Simulation summary

SevenNet-l3i5 (machine-learned potential) run on KBe2BO3H2 (R32) finished: elastic constant C44 = 16.52 GPa, Poisson's ratio (Hill average) = 0.243, longitudinal speed of sound in a polycrystal = 7.722 km/s, transverse speed of sound in a polycrystal = 4.498 km/s, elastic Debye temperature = 643.7 K
PET-MAD-S 1.6 (machine-learned potential) run on tetragonal CHfN2Ti2 (I4/mmm, #139) finished: elastic constant C44 = 131.8 GPa, Poisson's ratio (Hill average) = 0.241, longitudinal speed of sound in a polycrystal = 7.599 km/s, transverse speed of sound in a polycrystal = 4.438 km/s, elastic Debye temperature = 666.7 K
PET-OMat-S (machine-learned potential) run on GaSnTe2 (P4/mmm) finished: elastic constant C44 = 13.48 GPa, Poisson's ratio (Hill average) = 0.324, longitudinal speed of sound in a polycrystal = 3.282 km/s, transverse speed of sound in a polycrystal = 1.676 km/s, elastic Debye temperature = 180.5 K
SevenNet-l3i5 (machine-learned potential) run on Mg2SnGeO6 (R3) finished: elastic constant C44 = 66.72 GPa, Poisson's ratio (Hill average) = 0.276, longitudinal speed of sound in a polycrystal = 7.063 km/s, transverse speed of sound in a polycrystal = 3.929 km/s, elastic Debye temperature = 587.4 K